Computed values

Ir(C2H4)2(acac)/O3/H2 ABC-type thermal ALD process for Ir on Ir(111), doses: 10 Pa for 2 s then 100 Pa for 10 s then 100 Pa for 10 s, with 5 s purges, acac: acetylacetonate by a mean-field microkinetic model on rev-vdW-DF2 (worse than guessing on published processes) (remark: this model missed its lab check; the model has no sink for the precursor's carbon, so any that stays limits growth; no sign that the precursor is stable; the precursor may go on decomposing, so the real window may end far lower; the film may be impure; near this end, etching may be this functional's error) => T_max of the ALD window (temperature scan from 50 to 400 °C) 375 °C